First-principles data

When breakdown of MoN(CO) already adsorbed on molybdenum (110) into MoN* and CO* is calculated with harmonic transition-state theory on RPBE//rev-vdW-DF2 (remark: the saddle is mainly another motion than the bond's breaking), the log₁₀ of the forward rate constant k_f (s⁻¹) at 200 °C is 6.2, the log₁₀ of the forward rate constant k_f (s⁻¹) at 300 °C is 7.3, the log₁₀ of the forward rate constant k_f (s⁻¹) at 400 °C is 8.1 and the log10(k_rev/s⁻¹) at 300 °C, per site at unit coverages is 12.0.